DFT results

Within r2SCAN+rVV10, the etch step (*Ge)SiF3 + *Ge-F → *Ge + *Ge + SiF4(g) (SiF4 leaving, with a neighbour's F; once the site has reacted with 2 F2) on Si0.5Ge0.5(100)(2×1) with one F per dimer atom (at a site where one Si atom starts bonded to F at 1.56, F at 1.59, F at 1.59, Ge at 2.36 Å, 1.22 nm² cell) (remark: this method missed its lab check on desorption; one random arrangement of the alloy) is found to have a reaction energy including product desorption of -0.21 eV and a ΔE_des of the gaseous product of 0.51 eV.

The etch step (*O)3Si(CH3) + HF(g) + HF(g) → (*O)3SiF + CH4(g) + HF(g) (HF replacing CH3, with a second HF as the proton's relay) on a-SiO2 with 4.1 Si-CH3 groups/nm² (at the Si that starts bonded to O at 1.61, O at 1.64, O at 1.66 and C at 1.84 Å, whose 1.84 Å bond breaks, 1.45 nm² cell) was studied in r2SCAN+rVV10 (remark: not checked against measurements; may include the release of crowding strain; one patch of a glass that a learned potential made; one site of one small amorphous model), where its relative energy of the separated products (separated reactants = 0) equals -1.71 eV, its energy change on forming the adsorbed products from the separated reactants equals -2.22 eV and its total desorption energy of the two gaseous products equals 0.52 eV.

Within rev-vdW-DF2, the reaction Al(iPr-amd)(CH3)* → Al(iPr-amd)* + CH3* on Al/Co-terminated CoAl(110) (iPr-amd: N,N'-diisopropylacetamidinate) (remark: this method puts whole depositions too far uphill) is found to have a ΔE of reaction with adsorbates at infinite separation of -0.49 eV.

Within rev-vdW-DF2, the reaction N2O* → NO* + N* on Ru(0001) precovered with 1.9 (EtCp) per nm² (1.59 nm² cell) (remark: not checked against measurements) is found to have a ΔE of reaction with adsorbates at infinite separation of -1.89 eV.

the dissociation step *CH3OH → *CH3 + *OH on the (100) facet of CoSi terminated by both Co and Si was studied in r2SCAN+rVV10//rev-vdW-DF2 (remark: not checked against measurements; the energy of spin polarization is rev-vdW-DF2's; the slab's lower magnetic state isn't used), where its ΔE of reaction with adsorbates at infinite separation equals -1.20 eV.

Within r2SCAN+rVV10//rev-vdW-DF2, the reaction Pt(acac)2* → Pt(CH3C(O)CHC(CH2)O)(acac)* + H* on Si-terminated PtSi(011) (axes b < a < c) (acac: acetylacetonate) (remark: this method puts whole depositions too far uphill) is found to have a ΔE of reaction with adsorbates at infinite separation of -3.15 eV.

The etch step *IrCl3 + *Cl → IrCl4(g) (the Ir is an adatom, and takes Cl from the terrace) on Ir(111) with 3.9 Cl/nm² on the terrace (1.02 nm² cell) was studied in RPBE//r2SCAN+rVV10 (remark: not checked against measurements), where its ΔEr for forming the adsorbed products, before they desorb equals 0.44 eV and its reaction energy, final state the adsorbed product in its most stable form found equals 0.18 eV.

the surface reaction CH2CCHCCH2_ads → CH2CCHCCH_ads + H_ads on RhAl(110), Al/Rh termination was studied in rev-vdW-DF2 (remark: not checked against measurements), where its ΔE of reaction with adsorbates at infinite separation equals 0.21 eV.

the dissociation of adsorbed MoO2Br2 into adsorbed MoO2Br and Br on Mo(110) was studied in rev-vdW-DF2 (remark: this method puts whole depositions too far uphill), where its ΔE of reaction with adsorbates at infinite separation equals -0.20 eV.

the reaction SiHCl2* → SiHCl* + Cl* on Si-terminated ZrSi2(021) (axes c < a < b) was studied in optB88-vdW//rev-vdW-DF2 (remark: not checked against measurements), where its ΔE of reaction with adsorbates at infinite separation equals -0.54 eV.

The reaction Bi (adatom) + As (top layer) → Bi (top layer) + As (adatom) (an adatom's exchange into the top layer) on clean InAs(110) (1.57 nm² cell) was studied in RPBE//r2SCAN+rVV10 (remark: not checked against measurements), where its reaction energy equals 0.56 eV and its ΔE_rxn, product at the best site found equals 0.51 eV.

Within ωB97M-V//r2SCAN+rVV10, the reaction O-H* + Mo(NMe2)4 → O-Mo(NMe2)3* + HNMe2 (Mo(NMe2)4 = tetrakis(dimethylamido)molybdenum) on amorphous Al2O3 with 7.2 OH per nm² (1.11 nm² cell) (remark: not checked against measurements; one patch of a glass that a learned potential made; the slab has a lower form) is found to have an overall energy change of reaction from isolated reactants to isolated products of -0.85 eV and a ΔE, separated reactants → separated products, annealed surface of -1.61 eV.